{"compound": "bare Cu(111)", "system": "surface Cu atom (bonded to 9 Cu, and to Si of the adsorbate; level with the adsorbate-free surface's top heavy atom) beside reacted SiH2Br2 (split into BrH2Si (on Cu) and Br (on Cu)), coverage 1.14 per nm²", "method": "RPBE ΔSCF on r2SCAN+rVV10 geometries", "remark": "its lab check passed, but had no case like this; other products may be lower", "Cu 2p3/2 binding energy (referenced to the Fermi level, calibrated to one measured line) [eV]": 933.07, "copper 2p3/2 core-electron binding energy shift (ΔCEBE) from the same level in the substrate [eV]": 0.26}